{"compound": "ordered CrOBr0.5Cl0.5", "system": "2D form", "method": "HSEsol", "remark": "doubtful: it includes the strain energy of another functional's geometry", "ΔE_mix vs. isostructural 2D CrOBr and 2D CrOCl [meV/atom]": -1.971}